First-principles data

## triclinic Y16TiMo15O48 (P-1, triclinic)
r2SCAN results
bulk modulus: 191 GPa

## GaSbTe2 (R3m)
r2SCAN+rVV10 results
bulk modulus: 26 GPa

## tetragonal CaNiSiN (P4/nmm, tetragonal)
r2SCAN results
bulk modulus: 127 GPa

## BaB2O4 (R3c)
r2SCAN results
bulk modulus: 56 GPa
measured: bulk modulus = 60.6 GPa (β)